Calculated properties

Crystal & System & Theory & Remark & Passivation reaction energy (negative if exothermic) exchanging atoms with orthorhombic S8 (Fermi level at mid-gap of amorphous InGaZn4O7) [eV] & H$_2$S passivation energy with H$_2$ as by-product, negative when exothermic, Fermi level mid-gap in amorphous InGaZn$_4$O$_7$ [eV] \\
\hline
oxygen vacancy with incorporated sulfur near the interface between amorphous Al$_2$O$_3$ and the amorphous InGaZn$_4$O$_7$ beneath it & d$_{int}$ = 0.2 Å (in a-Al$_2$O$_3$, from interface #1) & HISS & one site in one model; a nearby site is lower; a lower state of another sort isn't counted; a lower structure may be missing; not checked against measurements & 0.27 & 0.76 \\